Relaxed structures from a DFT study of O on Se's site next to a vacancy of W in WSe2 (P63/mmc); 2H polytype, at the measured lattice

They can include metastable forms, forms that only their symmetry keeps from distorting, and reference structures, such as a clean host or a free molecule. Many lattices were held, and may come from another functional. Learned potentials proposed many of the starting structures, and made any amorphous part.

A supercell with the defect (1 O, 47 Se and 23 W atoms, charge -1, net moment 1 μB), relaxed in r2SCAN:
71
Lattice="-9.846 5.6846 0 -9.846 -5.6846 0 3.282 0 12.96" pbc="T T T"
Se -8.2 -4.733 1.573
Se -13.122 -1.89 1.586
Se -9.838 -1.891 1.583
Se -6.56 -1.892 1.587
Se -3.283 -1.894 1.587
Se -14.759 0.954 1.582
Se -11.479 0.953 1.581
Se -8.2 0.953 1.58
Se -4.914 0.952 1.586
Se -1.637 0.958 1.585
Se -9.843 3.793 1.576
Se -6.559 3.795 1.573
W -6.558 -3.79 3.249
W -14.765 -0.943 3.249
W -1.635 -0.941 3.246
W -9.836 1.902 3.25
W -6.558 1.903 3.249
W -8.198 4.742 3.24
W -9.835 -3.786 3.25
W -11.479 -0.942 3.251
W -8.197 -0.94 3.252
W -4.917 -0.943 3.255
W -13.12 1.897 3.255
W -3.274 1.901 3.255
Se -8.2 -4.743 4.916
Se -13.127 -1.886 4.92
Se -9.839 -1.892 4.916
Se -6.56 -1.896 4.918
Se -3.275 -1.89 4.918
Se -14.764 0.947 4.921
Se -1.632 0.95 4.916
Se -11.475 0.952 4.918
Se -8.196 0.957 4.922
Se -4.922 0.955 4.921
Se -9.835 3.801 4.913
Se -6.565 3.798 4.917
Se -8.185 -0.974 8.008
Se -4.935 -0.979 8.032
Se -11.465 -0.921 8.028
Se -13.098 1.879 8.009
Se -3.259 1.887 8.017
Se -6.618 -3.936 8.089
Se -9.853 -3.807 8.061
Se -14.841 -1.021 8.12
Se -1.639 -0.935 8.055
Se -9.741 2.023 8.098
Se -6.533 1.984 8.116
O -8.461 4.883 8.721
W -13.098 -1.929 9.695
W -9.831 -1.865 9.695
W -6.585 -1.94 9.692
W -3.3 -1.93 9.695
W -14.693 0.891 9.701
W -8.11 0.897 9.696
W -4.867 0.944 9.692
W -11.461 0.979 9.693
W -1.664 0.957 9.726
W -8.318 -4.838 9.766
W -9.824 3.97 9.771
Se -6.577 -3.868 11.336
Se -14.82 -1.015 11.284
Se -9.771 1.956 11.323
Se -6.529 1.963 11.274
Se -9.869 -3.737 11.384
Se -8.181 -0.97 11.378
Se -4.943 -0.974 11.351
Se -1.711 -0.95 11.393
Se -11.469 -0.918 11.359
Se -13.095 1.878 11.383
Se -3.286 1.9 11.393
Se -8.359 4.825 11.599

A supercell with the defect (1 O, 47 Se and 23 W atoms, charge -1, net moment 1 μB), relaxed in HSE06:
71
Lattice="-9.846 5.6846 0 -9.846 -5.6846 0 3.282 0 12.96" pbc="T T T"
Se -8.197 -4.735 1.587
Se -13.119 -1.893 1.599
Se -9.836 -1.894 1.596
Se -6.556 -1.894 1.599
Se -3.28 -1.897 1.599
Se -8.197 0.95 1.592
Se -4.912 0.949 1.599
Se -14.757 0.951 1.596
Se -11.477 0.95 1.594
Se -1.633 0.955 1.597
Se -9.841 3.79 1.589
Se -6.556 3.792 1.588
W -6.556 -3.791 3.25
W -14.763 -0.945 3.25
W -1.633 -0.944 3.246
W -9.834 1.899 3.249
W -6.555 1.901 3.249
W -8.196 4.739 3.24
W -9.833 -3.788 3.251
W -11.476 -0.945 3.251
W -8.195 -0.943 3.252
W -4.915 -0.946 3.255
W -13.118 1.895 3.255
W -3.271 1.898 3.255
Se -8.196 -4.744 4.903
Se -13.123 -1.889 4.907
Se -9.836 -1.893 4.904
Se -6.557 -1.897 4.906
Se -3.272 -1.893 4.905
Se -14.762 0.945 4.908
Se -1.629 0.948 4.904
Se -11.472 0.95 4.905
Se -8.194 0.955 4.907
Se -4.919 0.952 4.907
Se -9.834 3.797 4.9
Se -6.562 3.795 4.904
Se -8.185 -0.977 8.017
Se -4.935 -0.982 8.045
Se -11.464 -0.918 8.041
Se -13.092 1.883 8.017
Se -3.261 1.886 8.027
Se -6.619 -3.937 8.105
Se -9.863 -3.799 8.072
Se -14.824 -1.017 8.131
Se -1.648 -0.929 8.067
Se -9.741 2.024 8.112
Se -6.526 1.971 8.128
O -8.481 4.894 8.732
W -13.091 -1.933 9.695
W -9.831 -1.862 9.695
W -6.587 -1.94 9.692
W -3.301 -1.932 9.697
W -14.681 0.897 9.699
W -8.109 0.89 9.695
W -4.863 0.939 9.693
W -11.46 0.983 9.694
W -1.669 0.961 9.728
W -8.334 -4.831 9.766
W -9.836 3.976 9.768
Se -6.58 -3.873 11.319
Se -14.816 -1.013 11.262
Se -4.944 -0.978 11.34
Se -11.468 -0.915 11.346
Se -9.768 1.961 11.31
Se -6.528 1.962 11.256
Se -9.878 -3.73 11.375
Se -8.181 -0.973 11.368
Se -1.717 -0.946 11.383
Se -13.09 1.88 11.375
Se -3.289 1.902 11.384
Se 1.464 -0.842 11.591

A supercell with the defect (1 O, 47 Se and 23 W atoms, charge -1, net moment 1 μB), relaxed in PBEsol:
71
Lattice="-9.846 5.6846 0 -9.846 -5.6846 0 3.282 0 12.96" pbc="T T T"
Se -8.197 -4.731 1.567
Se -13.119 -1.889 1.58
Se -9.835 -1.888 1.578
Se -6.557 -1.889 1.581
Se -3.28 -1.891 1.579
Se -14.756 0.955 1.577
Se -11.477 0.956 1.576
Se -8.198 0.954 1.574
Se -4.911 0.954 1.581
Se -1.635 0.959 1.576
Se -9.841 3.794 1.57
Se -6.556 3.797 1.567
W -9.834 -3.784 3.247
W -6.555 -3.787 3.246
W -14.762 -0.941 3.246
W -11.476 -0.94 3.249
W -1.634 -0.938 3.242
W -9.833 1.903 3.247
W -6.555 1.905 3.246
W -8.195 4.745 3.237
W -8.194 -0.938 3.251
W -4.914 -0.941 3.253
W -13.118 1.9 3.253
W -3.27 1.903 3.254
Se -8.197 -4.738 4.914
Se -13.123 -1.884 4.923
Se -9.836 -1.89 4.918
Se -6.557 -1.894 4.92
Se -3.272 -1.888 4.92
Se -14.763 0.949 4.923
Se -11.473 0.954 4.92
Se -8.193 0.959 4.923
Se -4.919 0.957 4.922
Se -1.629 0.951 4.918
Se -9.835 3.802 4.911
Se -6.561 3.799 4.915
Se -8.19 -0.976 8.006
Se -4.936 -0.982 8.029
Se -11.464 -0.922 8.022
Se -13.102 1.878 8.009
Se -3.254 1.883 8.01
Se -6.618 -3.926 8.086
Se -9.854 -3.808 8.064
Se -14.832 -1.025 8.11
Se -1.645 -0.938 8.058
Se -9.749 2.02 8.103
Se -6.527 1.971 8.11
O -8.461 4.881 8.739
W -13.096 -1.93 9.692
W -9.836 -1.867 9.697
W -6.587 -1.939 9.694
W -3.304 -1.931 9.699
W -14.706 0.892 9.7
W -8.115 0.894 9.697
W -4.861 0.939 9.69
W -11.464 0.974 9.696
W -1.666 0.955 9.731
W -8.31 -4.833 9.771
W -9.828 3.971 9.78
Se -6.577 -3.861 11.346
Se -14.844 -1.032 11.264
Se -9.775 1.954 11.33
Se -6.529 1.974 11.262
Se -9.871 -3.739 11.392
Se -8.185 -0.971 11.383
Se -4.945 -0.971 11.356
Se -11.473 -0.922 11.366
Se -1.718 -0.95 11.404
Se -13.101 1.875 11.387
Se -3.288 1.901 11.399
Se -8.372 4.831 11.622

A supercell with the defect (1 O, 47 Se and 23 W atoms, charge -1, net moment 1 μB), relaxed in RPBE:
71
Lattice="-9.846 5.6846 0 -9.846 -5.6846 0 3.282 0 12.96" pbc="T T T"
Se -8.199 -4.731 1.549
Se -6.559 3.799 1.549
Se -13.121 -1.887 1.562
Se -9.838 -1.889 1.559
Se -6.559 -1.889 1.562
Se -3.281 -1.891 1.562
Se -14.758 0.956 1.558
Se -11.477 0.957 1.557
Se -8.2 0.956 1.554
Se -4.913 0.954 1.563
Se -1.636 0.96 1.561
Se -9.842 3.796 1.553
W -6.558 -3.788 3.249
W -14.764 -0.94 3.249
W -1.633 -0.938 3.247
W -6.557 1.907 3.248
W -8.197 4.746 3.24
W -9.833 -3.784 3.251
W -11.477 -0.939 3.25
W -8.196 -0.936 3.251
W -4.916 -0.941 3.254
W -13.119 1.9 3.254
W -9.834 1.905 3.25
W -3.272 1.904 3.256
Se -8.199 -4.74 4.942
Se -13.125 -1.882 4.944
Se -9.837 -1.889 4.939
Se -6.559 -1.893 4.94
Se -3.274 -1.887 4.942
Se -14.764 0.95 4.945
Se -11.473 0.956 4.942
Se -8.193 0.96 4.945
Se -4.921 0.958 4.943
Se -1.63 0.953 4.941
Se -9.834 3.804 4.939
Se -6.565 3.802 4.942
Se -9.848 -3.811 8.04
Se -8.19 -0.969 7.985
Se -4.937 -0.975 8.01
Se -11.471 -0.927 8.003
Se -1.64 -0.942 8.033
Se -13.106 1.877 7.988
Se -3.256 1.883 7.989
Se -6.615 -3.922 8.06
Se -14.857 -1.032 8.1
Se -9.751 2.014 8.078
Se -6.533 1.997 8.103
O -8.436 4.865 8.708
W -13.104 -1.934 9.693
W -9.835 -1.868 9.695
W -6.587 -1.935 9.692
W -3.303 -1.931 9.697
W -14.708 0.889 9.7
W -8.116 0.901 9.698
W -4.864 0.946 9.692
W -11.468 0.972 9.694
W -1.663 0.952 9.726
W -8.301 -4.839 9.761
W -9.819 3.96 9.769
Se -14.851 -1.033 11.289
Se -9.779 1.95 11.348
Se -6.529 1.98 11.289
Se -6.576 -3.86 11.361
Se -9.863 -3.746 11.404
Se -8.186 -0.968 11.403
Se -4.943 -0.969 11.376
Se -1.707 -0.954 11.417
Se -11.477 -0.926 11.383
Se -13.104 1.873 11.407
Se -3.283 1.898 11.419
Se -8.353 4.819 11.621
